Calculations on one Pt atom on defect-free freestanding single-layer 1T-PtSe$_{2}$ with RPBE on r2SCAN+rVV10 geometries (remark: the same calculation in r2SCAN+rVV10 missed its lab check; a lower state that displaces an atom of the sheet isn't counted) yield a binding energy (at its deepest site, against the free atom, positive if bound) of 2.58 eV.
With ωB97M-V//ωB97X-D3(BJ), we obtain for gaseous MnCl(CO)⁺ (cation of: carbonylchloromanganese) a ground-state spin multiplicity of 6.
With r2SCAN with HSE06 band edges, we obtain for Ag in an interstitial position in AlAs (chemical potentials referenced to the elemental phases) (remark: a lower state may be missing; not checked against measurements) a formation energy with Fermi level in mid gap of 1.93 eV and a most stable charge with Fermi level in mid gap of 1 e.
With r2SCAN+rVV10, we obtain for SiCl4 adsorbed on hydroxylated monoclinic ZrO2(-111), with 4.5 bridging OH per nm² (coverage 0.75 per nm², intact) (remark: partly dissociated, with a bond stretched by over 18%; a bond of the surface opens) a shortest bond from adsorbate Cl to surface Zr of 2.67 Å, a shortest bond from adsorbate Si to surface O of 1.75 Å, a shortest hydrogen bond (O-H···Cl, from the surface's H to the acceptor) of 2.05 Å and a largest change in Si-Cl bond length on adsorption of 0.449 Å.
Calculations on gaseous Si(OtBu)3 (name: tris(tert-butoxo)silicon) with ωB97M-V without VV10//ωB97X-D3(BJ) yield a dipole moment of 0.12 D.
Calculations on an F atom (bonded to 2 Cu of the surface) of intact adsorbed IF5 on bare Cu(111) (coverage 1.14 per nm²) with PBEsol ΔSCF on r2SCAN+rVV10 geometries (remark: its lab check passed, but had no case like this; partly dissociated, with a bond stretched by over 18%) yield a core-level F 1s binding energy (from the Fermi level, calibrated to one measured line) of 683.08 eV.
With CCSD(T)//PBE0-D3(BJ), we obtain for the gas-phase reaction WO2F → WOF + O (remark: not checked against measurements) a reaction enthalpy at 298 K of 685.2 kJ/mol.
Calculations on a C atom (bonded to 3 H and Ga) of intact adsorbed GaMe on hydroxylated α-Al2O3(0001), with 15.3 bridging OH per nm² (coverage 0.73 per nm²) with r2SCAN ΔSCF on r2SCAN+rVV10 geometries (remark: its lab check passed, but had no case like this) yield a core-level C 1s binding energy (from the vacuum level of the adsorbate-free surface, calibrated to one measured line) of 287.74 eV.
Calculations on the gas-phase dissociation WF5(NHtBu)⁻ → WF4(NHtBu)⁻ + F with ωB97M-V//ωB97X-D3(BJ) (remark: not checked against measurements) yield a dissociation energy at 0 K of 5.44 eV.
With transition-state theory on r2SCAN+rVV10, we obtain for the etch step F2(g) → F (on a further Ge and a further Ge) + F (on its neighbour Si), with the surface's Ge-Ge parted (the first reaction of F2 near the Ge-Si back bond of (*Si)2GeF2; once the site has reacted with 1 F2) on Si0.5Ge0.5(100)-(2×1), with one F on each dimer atom (at a site where one Ge atom starts bonded to F at 1.72, F at 1.77, Si at 2.39, Si at 2.40 Å, 1.22 nm² cell) (remark: this method missed its lab check on barriers; another bond may react more easily; one random arrangement of the alloy; the saddle may be that of another motion) a log10 of the rate of crossing the barrier in s⁻¹ (from the gas at 1 Torr, per free site, 250 °C) of 4.7 and a log10 of the rate of crossing the barrier in s⁻¹ (from the gas at 1 Torr, per free site, 600 °C) of 4.2.
With HSE06, we obtain for interstitial oxygen near the interface between amorphous HfO$_{2}$ and the underlying amorphous In$_{3}$GaZn$_{2}$O$_{8}$ (1.8 Å into the amorphous In3GaZn2O8 from interface 1, bonded to 1 Hf + 1 O at charge +2, bonded to 1 Hf + 2 Zn at charge -2) (remark: one site in one model; its depth differs with its charge; this method missed its lab check) an effective correlation energy U (charge +1) of -0.06 eV, an effective correlation energy U (charge 0) of 1.53 eV and an effective correlation energy U (charge -1) of -0.78 eV.
Calculations on a C atom (in C9H22N3, which has no bond to the surface; bonded to 3 H and C; one of 4 alike) of reacted N,N'-diisopropyl-N'',N''-dimethylguanidine (turned into C9H22N3 (with H from the slab, with no bond to the surface)) on (101) face of alpha-cristobalite SiO$_{2}$ carrying 4.9 hydroxyls per square nanometre as single silanols (θ = 0.61 nm⁻²) with r2SCAN+rVV10 (remark: other products may be lower) yield a bond length C-H of 1.09 Å, a bond length C-C of 1.52 Å and a height above the adsorbate-free surface's top heavy atom of 2.6 Å.
Calculations on dissociative electron capture by gaseous SeI$_{3}$ to give SeI$_{2}$⁻ and atomic iodine with CCSD(T)//ωB97X-D3(BJ) (remark: not checked against measurements) yield a thermochemical threshold energy at 0 K of -2.20 eV.
Calculations on a surface Ir atom (bonded to 9 Ir, and to C of the adsorbate; 1.1 Å below the adsorbate-free surface's top heavy atom) beside reacted GaEt3 (split into C2H5Ga (on Ir and O), C2H5 (on O) and C2H5 (on Ir)) on p(2×2)-O/Ir(111) (0.25 ML, fcc hollow) (θ = 0.98 nm⁻²) with PBEsol ΔSCF on r2SCAN+rVV10 geometries (remark: its lab check passed, but had no case like this; other products may be lower) yield a core-level Ir 4f7/2 binding energy (from the Fermi level, calibrated to one measured line) of 60.34 eV and a core-level Ir 4f7/2 binding-energy shift (relative to the substrate's own line) of -0.47 eV.
Calculations on an added Bi atom in organosilicate glass (SiCOH), methyl-to-silicon ratio 2:3 (E$_{F}$ = E$_{g}$/2 above the VBM) with r2SCAN+rVV10 on r2SCAN geometries (remark: not checked against measurements; the glass is a bond-switching model) yield a most stable charge state of 0.00 e.
With r2SCAN, we obtain for an O atom (bonded to 3 Ga; 3.35 Å from the defect) at an O vacancy holding two H (charge 0; as two H on metals; the missing O was bonded to 2 In, 1 Ga and 1 Zn; nearest metals In at 1.8 Å, Ga at 2.1 Å, Zn at 2.4 Å, In at 2.4 Å and In at 3.4 Å) in amorphous In-Ga-Zn oxide (In:Ga:Zn = 2:3:1) (remark: such values missed their lab check; a learned potential made the glass) a quadrupole coupling C_Q of ¹⁷O of 5.58 MHz and a field-gradient asymmetry η of 0.22.
With optB88-vdW//rev-vdW-DF2, we obtain for W(110) with an adlayer of F atoms (1.14 nm² of surface per periodic cell) a mean formation energy per adsorbate (16.7 per nm², against F2(g)) of -3.78 eV, a mean formation energy per adsorbate (17.6 per nm², against F2(g)) of -3.74 eV and a mean formation energy per adsorbate (19.3 per nm², against F2(g)) of -3.50 eV.
Calculations on the loss of one H atom from adsorbed MoHF$_{5}$ to the Mo(110) surface, leaving MoF$_{5}$* and H* with rev-vdW-DF2 (remark: this method puts whole depositions too far uphill) yield a reaction energy (each species adsorbed separately) of -0.84 eV.
Calculations on bond scission in a free Sb(SiH$_{3}$)$_{3}$ molecule to form Sb(SiH$_{3}$)$_{2}$ and SiH$_{3}$ with ωB97M-V//ωB97X-D3(BJ) (remark: not checked against measurements) yield a bond dissociation energy at 0 K of 2.56 eV.
With DD-RSH-CAM, we obtain for Si in an interstitial position in α-Ga$_{2}$O$_{3}$ (remark: a further charge may be stable; a lower state may be missing; this method missed its lab check) a highest stable charge of 4 e and a lowest stable charge of 0.00 e.
With r2SCAN with semicore states, we obtain for an O atom (bonded to 3 In at 2.04 to 2.19 Å) in a-InGaZnO$_{4}$ (low density, 5.53 g/cc) (sample 3, generated by quenching, no defect introduced) (remark: such values missed their lab check; a learned potential made the glass) a quadrupole coupling C_Q of ¹⁷O of 4.93 MHz.
With r2SCAN+rVV10, we obtain for Y-substituted wurtzite Al$_{0.67}$Sc$_{0.33}$N (8.33% cation-site substitution) ((0001)-oriented film at -1% biaxial strain, single Al$_{28}$Sc$_{16}$Y$_{4}$N$_{48}$ special quasirandom structure) a mean Bader charge of Al of 2.49 e, a mean Bader charge of Sc of 1.87 e, a mean Bader charge of Y of 1.95 e and a mean Bader charge of N of -2.24 e.
Calculations on an N atom (in C8H21HfN2O; bonded to 2 C and Hf) of the adsorbed product of the step O-Hf(NEt2)3* + H2O → O-Hf(NEt2)2(OH)* + HNEt2 (earlier: Hf(NEt2)4 binds at O-H and loses NEt2 as HNEt2) on hydroxylated monoclinic HfO$_{2}$ ($\bar{1}$11) facet with 2.3 terminal OH and 2.3 μ-OH groups per nm² (θ = 0.76 nm⁻²) with HSE06 ΔSCF on r2SCAN+rVV10 geometries (remark: not checked against measurements; the product may have lower forms) yield a core-level N 1s binding-energy shift (relative to N bonded to 2 C and Hf in gaseous Hf(NEt2)4) of 0.10 eV.
Calculations on the gas-phase ion-pair formation e⁻ + SnH3Et → SnH3⁻ + C2H5⁺ + e⁻ with CCSD(T)//ωB97X-D3(BJ) (remark: not checked against measurements) yield a thermochemical threshold energy at 0 K of 8.97 eV.